Task: estimate the MEAM (force field) result for Fe₅Ni (R3̄m) ((112̄0) biaxial strain, ε = +1.6%).
Answer: energy relative to the unstrained cell 2.357 meV/atom and mean in-plane stress, positive in tension 1.466 GPa

Task: estimate the PET-OMAD-S (machine-learned potential) result for WRe₃B₈ (Imm2) ((001) biaxial strain, ε = -1.2%).
Answer: energy relative to the unstrained cell 6.629 meV/atom and mean in-plane stress, positive in tension -10.03 GPa

Q: What does GGA-PBE give for Co₃InSnS₂ (R3̄m) (applied [112̄0]–[0001] shear of +2.25%)?
A: The energy relative to the unstrained cell is 1.408 meV/atom and the shear stress is 1.272 GPa.

Task: estimate the GGA-PBEsol result for LaYTa₂O₈ (P2) ((010) biaxial strain, ε = -2%).
Answer: energy relative to the unstrained cell 10.80 meV/atom and mean in-plane stress, positive in tension -6.642 GPa

Task: estimate the PET-OMat-S (machine-learned potential) result for Ni3Sn2Sb2 (C2/m) (+2% biaxial strain in the (001) plane).
Answer: energy relative to the unstrained cell 5.622 meV/atom and mean in-plane stress, positive in tension 2.425 GPa

Task: estimate the PET-OMAD-S+D3(BJ) (machine-learned potential) result for β-ZnP₂O₆ (under biaxial strain of +2% in the (001) plane, other dimensions fixed).
Answer: energy relative to the unstrained cell 2.924 meV/atom and mean in-plane stress, positive in tension 1.786 GPa

Q: What does rev-vdW-DF2 give for Pt3S4Se2 (P-3m1) (-1.5% biaxial strain in the (0001) plane) (remark: doubtful: it includes the strain energy of another functional's geometry)?
A: The energy relative to the unstrained cell is -2.287 meV/atom.

Q: What does MACE-MPA-0 (machine-learned potential) give for FeCoGa2 (P4/mmm) (-2.4% uniaxial strain along [110])?
A: The energy relative to the unstrained cell is 3.366 meV/atom and the uniaxial stress, positive in tension is -3.455 GPa.

Task: estimate the GGA-PBE result for Mg2Cd2Se3Te (Cm) (-1.2% biaxial strain in the (001) plane).
Answer: energy relative to the unstrained cell 1.478 meV/atom and mean in-plane stress, positive in tension -0.637 GPa

Q: What does MACE-MPA-0 (machine-learned potential) give for MgZn₄S₄Se (R3m) (under biaxial strain of +1.5% in the (101̄0) plane, other dimensions fixed)?
A: The energy relative to the unstrained cell is 4.343 meV/atom and the mean in-plane stress, positive in tension is 2.081 GPa.

Q: What does GGA-PBE give for K4SbTaO6 (P3) (-3% uniaxial strain along [0001])?
A: The energy relative to the unstrained cell is 5.921 meV/atom and the uniaxial stress, positive in tension is -3.699 GPa.

Task: estimate the PET-OMAD-S (machine-learned potential) result for ZrCoBi (F-43m) (-1.5% uniaxial strain along [110]).
Answer: energy relative to the unstrained cell 1.982 meV/atom and uniaxial stress, positive in tension -2.241 GPa